Crystal & Theory & Remark & Adatom hop rate per path along the easy diffusion direction at 25 °C [s⁻¹] & Adatom hop rate per path along the easy diffusion direction at 100 °C [s⁻¹] & Adatom hop rate per path along the easy diffusion direction at 250 °C [s⁻¹] & Adatom hop rate per path along the easy diffusion direction at 400 °C [s⁻¹] \\
\hline
single W adatom on Ta(110) with Zr in a quarter of its top layer & transition-state theory on RPBE with r2SCAN+rVV10's prefactor & not checked against measurements; the added element's arrangement is assumed & 1.7e-14 & 3.2e-09 & 0.0033 & 7.2 \\